DFT results

We ran PBEsol on tetragonal Rb2TiCl4Br2 in I4/mmm (+2.4% biaxial strain parallel to (001)) (remark: without LO-TO splitting) and found that its highest phonon wavenumber at q = 0 (without LO–TO splitting) is 326 cm-1.
We ran PBEsol on full-Heusler TiPd2Sn (remark: without LO-TO splitting) and found that its highest phonon wavenumber at q = 0 (without LO–TO splitting) is 180 cm-1.
When tetragonal Ag5BrI4 in I4/mmm (lattice fixed to that of Na5BrI4) is calculated with r2SCAN (remark: without LO-TO splitting), the highest phonon wavenumber at q = 0 (without LO–TO splitting) is 121 cm-1.
When monoclinic PtAu3 in C2/m (+1.2% biaxial strain parallel to (001)) is calculated with EAM (force field) (remark: without LO-TO splitting), the highest phonon wavenumber at q = 0 (without LO–TO splitting) is 135 cm-1.
When MgLi2SiSe4 in I-42m is calculated with HSE06 (remark: without LO-TO splitting), the highest phonon wavenumber at q = 0 (without LO–TO splitting) is 453 cm-1.
When β-MoB2 in R-3m is calculated with PET-OMat-S (machine-learned potential) (remark: without LO-TO splitting), the highest phonon wavenumber at q = 0 (without LO–TO splitting) is 901 cm-1.
We ran PBEsol on tetragonal Y2BiO2 in I4/mmm (-2.4% biaxial strain parallel to (100)) (remark: without LO-TO splitting) and found that its highest phonon wavenumber at q = 0 (without LO–TO splitting) is 545 cm-1.
We ran r2SCAN on orthorhombic Hf3CO2 in Immm (-2% biaxial strain parallel to (001)) (remark: without LO-TO splitting) and found that its highest phonon wavenumber at q = 0 (without LO–TO splitting) is 729 cm-1.
When orthorhombic Nb5Ni in Cmmm (under 15 GPa) is calculated with PET-MAD-S 1.6 (machine-learned potential) (remark: without LO-TO splitting), the highest phonon wavenumber at q = 0 (without LO–TO splitting) is 271 cm-1.
We ran LDA on monoclinic Cs2Al2As2S in C2/m (under 8 GPa) (remark: without LO-TO splitting) and found that its highest phonon wavenumber at q = 0 (without LO–TO splitting) is 510 cm-1.
We ran SevenNet-l3i5 (machine-learned potential) on V2WMo2 in R-3m (remark: without LO-TO splitting) and found that its highest phonon wavenumber at q = 0 (without LO–TO splitting) is 223 cm-1.
We ran r2SCAN on orthorhombic Al5P2As2Sb in Imm2 (remark: without LO-TO splitting) and found that its highest phonon wavenumber at q = 0 (without LO–TO splitting) is 427 cm-1.
When tetragonal WPt2 in I4/mmm (lattice fixed to that of TaPt2) is calculated with PET-MAD-S 1.6 (machine-learned potential) (remark: without LO-TO splitting), the highest phonon wavenumber at q = 0 (without LO–TO splitting) is 180 cm-1.
We ran PET-OMat-S+D3(BJ) (machine-learned potential) on NaK3ZrSe4 in P-43m (remark: without LO-TO splitting) and found that its highest phonon wavenumber at q = 0 (without LO–TO splitting) is 258 cm-1.
We ran r2SCAN on tetragonal Zn4NiAu in P4/mmm (remark: without LO-TO splitting) and found that its highest phonon wavenumber at q = 0 (without LO–TO splitting) is 213 cm-1.
When SnGe4Se2Te3 in Cm is calculated with PBEsol (remark: without LO-TO splitting), the highest phonon wavenumber at q = 0 (without LO–TO splitting) is 182 cm-1.
We ran r2SCAN on D03 Fe3Ga in Fm-3m (under 4 GPa) (remark: without LO-TO splitting) and found that its highest phonon wavenumber at q = 0 (without LO–TO splitting) is 300 cm-1.
When triclinic Bi3SbS4Br4 in P1 (-1.2% biaxial strain parallel to (100)) is calculated with rVV10 (remark: without LO-TO splitting), the highest phonon wavenumber at q = 0 (without LO–TO splitting) is 291 cm-1.
We ran PBEsol on orthorhombic HfTiN2 in Pmmn (remark: without LO-TO splitting) and found that its highest phonon wavenumber at q = 0 (without LO–TO splitting) is 578 cm-1.
When hexagonal AgCu in P63/mmc (lattice fixed to that of SnCu) is calculated with r2SCAN (remark: without LO-TO splitting), the highest phonon wavenumber at q = 0 (without LO–TO splitting) is 202 cm-1.
We ran MACE-MPA-0 (machine-learned potential) on tetragonal MgAuCu2 in I4/mmm (remark: without LO-TO splitting) and found that its highest phonon wavenumber at q = 0 (without LO–TO splitting) is 270 cm-1.
We ran r2SCAN on trigonal LaAgCdSb2 in P3m1 (under 1 GPa) (remark: without LO-TO splitting) and found that its highest phonon wavenumber at q = 0 (without LO–TO splitting) is 147 cm-1.
We ran MACE-MPA-0 (machine-learned potential) on orthorhombic magnesium metastannate (MgSnO3) in Cmcm (remark: without LO-TO splitting) and found that its highest phonon wavenumber at q = 0 (without LO–TO splitting) is 652 cm-1.
When hexagonal HfSe in P-6m2 is calculated with r2SCAN (remark: without LO-TO splitting), the highest phonon wavenumber at q = 0 (without LO–TO splitting) is 215 cm-1.
We ran HISS on monoclinic Nb5Ga in P2/m (remark: without LO-TO splitting) and found that its highest phonon wavenumber at q = 0 (without LO–TO splitting) is 253 cm-1.
We ran PBEsol on tetragonal NiRh2Ga3 in P4/mmm (remark: without LO-TO splitting) and found that its highest phonon wavenumber at q = 0 (without LO–TO splitting) is 239 cm-1.
We ran PET-OMAD-S (machine-learned potential) on tetragonal CaPt3Ga4 in P4/mmm (remark: without LO-TO splitting) and found that its highest phonon wavenumber at q = 0 (without LO–TO splitting) is 201 cm-1.
When hexagonal Mg3IrGa3Ge2 in P-62m is calculated with MACE-MPA-0 (machine-learned potential) (remark: without LO-TO splitting), the highest phonon wavenumber at q = 0 (without LO–TO splitting) is 195 cm-1.
We ran r2SCAN on SrH2CaO2BrCl in Cm (remark: without LO-TO splitting) and found that its highest phonon wavenumber at q = 0 (without LO–TO splitting) is 3813 cm-1.
We ran PBEsol on trigonal Si3Ge2Sn in P3m1 (remark: without LO-TO splitting) and found that its highest phonon wavenumber at q = 0 (without LO–TO splitting) is 445 cm-1.
We ran PBEsol on trigonal InGa3AsSb3 in P3m1 (remark: without LO-TO splitting) and found that its highest phonon wavenumber at q = 0 (without LO–TO splitting) is 242 cm-1.
We ran BEEF-vdW on L12 Fe3Ge ([111] axis strained uniaxially by -3%) (remark: without LO-TO splitting) and found that its highest phonon wavenumber at q = 0 (without LO–TO splitting) is 292 cm-1.